Calculated properties

In15Ga9Te12As2Se10 (Cm) (close pair) was studied in HSE06+D3(BJ) (remark: doubtful: it includes the strain energy of another functional's geometry), where its binding energy E_b of the defect pair (negative for attraction) equals -0.395 eV.
Within DFT-r2SCAN, Sr4Pt2Cu6PbAs7 (Cm) (middle pair) (remark: doubtful: the cells may differ in a second way, such as a distortion that only some of them made, so their differences needn't come from the stated change) is found to have a binding energy E_b of the defect pair (negative for attraction) of -0.254 eV.
Zn₈CdSe₉ (zinc cadmium selenide) (#8) (close pair) was studied in SCAN+rVV10 (remark: doubtful: it includes the strain energy of another functional's geometry), where its binding energy E_b of the defect pair (negative for attraction) equals 0.088 eV.
Sn₂Pb₁₉S₁₅Se₆ (#8) (far pair) was studied in optB86b-vdW (remark: doubtful: it includes the strain energy of another functional's geometry), where its binding energy E_b of the defect pair (negative for attraction) equals -0.008 eV.
CuMo₇N₈ (copper molybdenum nitride) (#39) (middle pair) was studied in DFT-PBEsol (remark: doubtful: the reference from which the result counts may be unsound), where its binding energy E_b of the defect pair (negative for attraction) equals 0.044 eV.
Hf₂Sn₂Ge₄SO₁₅ (#8) (close pair) was studied in mBEEF (remark: doubtful: it includes the strain energy of another functional's geometry), where its binding energy E_b of the defect pair (negative for attraction) equals -1.131 eV.
Ti₁₁SbAl₄C₈ (#6) (close pair) was studied in r2SCAN+SOC (remark: doubtful: it includes the strain energy of another functional's geometry), where its binding energy E_b of the defect pair (negative for attraction) equals 0.164 eV.
Mn₈Al₇As (manganese aluminum arsenide) (#65) (middle pair) was studied in PET-OMat-S (machine-learned potential), where its binding energy E_b of the defect pair (negative for attraction) equals 0.039 eV.
Within SCAN+rVV10, LuIn₈As₉ (lutetium indium arsenide) (#8) (middle pair) (remark: doubtful: it includes the strain energy of another functional's geometry) is found to have a binding energy E_b of the defect pair (negative for attraction) of -0.050 eV.
Ga₉TeSe₅S₃ (#143) (far pair) was studied in DFT (LDA) (remark: doubtful: it includes the strain energy of another functional's geometry), where its binding energy E_b of the defect pair (negative for attraction) equals 0.031 eV.
Within DFT-r2SCAN, Co₆Al₅CdSi₃ (cobalt aluminum cadmium silicide) (#157) (far pair) (remark: doubtful) is found to have a binding energy E_b of the defect pair (negative for attraction) of -0.017 eV.
Within MACE-MPA-0 (machine-learned potential), Ca9Ag18Cd2Ga16 (Cm) (middle pair) is found to have a binding energy E_b of the defect pair (negative for attraction) of 0.034 eV.
ZnRu₇Si₈ (zinc ruthenium silicide) (#139) (close pair) was studied in r2SCAN+D3(BJ) (remark: doubtful), where its binding energy E_b of the defect pair (negative for attraction) equals -0.204 eV.
Within DFT (LDA), Sn₆GaGe₈C₃ (#8) (close pair) (remark: doubtful: it includes the strain energy of another functional's geometry) is found to have a binding energy E_b of the defect pair (negative for attraction) of 0.121 eV.
Within HISS, Ir8Al7Co (Fd-3m) (far pair) (remark: doubtful: it includes the strain energy of another functional's geometry) is found to have a binding energy E_b of the defect pair (negative for attraction) of 0.643 eV.
Within r2SCAN+rVV10, Sr₄Zn₃SF₁₃ (#6) (close pair) (remark: doubtful: the reference from which the result counts may be unsound) is found to have a binding energy E_b of the defect pair (negative for attraction) of -1.144 eV.